Q: What does DFT-r2SCAN give for Fe substituting for Al in gamma′-Ni3Al in Pm-3m (12.5% Fe)?
A: The unit-cell edge length a is 3.525 Å, the doped-site bond distance d$_{avg}$, averaged over the 12 nearest neighbours is 2.484 Å and the volume change per atom is -0.102 %.

Q: What does DFT-r2SCAN give for Ag1 Rh2 Y5 in Fmmm, No. 69?
A: The unit-cell edge length a is 10.82 Å, the lattice parameter b is 10.83 Å and the c lattice constant is 13.57 Å.